First-principles data

an O vacancy plus 2 extra F atoms near the interface between (001)-oriented bixbyite In2O3 and an amorphous Al2O3 overlayer (in bixbyite In2O3, 0.0 Å from interface 1) was studied in HSE06 (remark: one site in one model; not checked against measurements), where its binding energy (positive if bound) relative to 2 separate atoms of interstitial F 7.2 Å into the bixbyite In2O3 (Fermi level at the VBM of bixbyite In2O3) equals 5.88 eV and its binding energy (positive if bound) relative to 2 separate atoms of interstitial F 7.2 Å into the bixbyite In2O3 (Fermi level at mid-gap of bixbyite In2O3) equals 5.88 eV.